Computed values

When an Au atom occupying a Mn lattice site in HfMnO3 (space group R3c, no. 161) (1/8 substitution) is calculated with LDA, the lattice constant a is 5.269 Å, the lattice constant c is 14.25 Å, the mean distance from the doped site to its 6 nearest neighbours is 2.558 Å and the change in volume per atom is 0.786 %.
When the (11-20) surface of Ga5As2Sb3 (space group R3m) (6.3 Å film) is calculated with PBE, the electron affinity is 4.54 eV.